diamond cubic Si in Fd-3m, Cu on Si's site, charge +1, spin 1, about C3v symmetry, nucleus: Si with 3 Si at 2.34 to 2.38 Å and 1 Cu at 2.35 Å, 2.35 Å from the atom with the most spin, mean of 3 alike / PBEsol on HSE06 geometries (remark: the ground state is unsure) / net spin within the atom's Voronoi cell: 0.180 electrons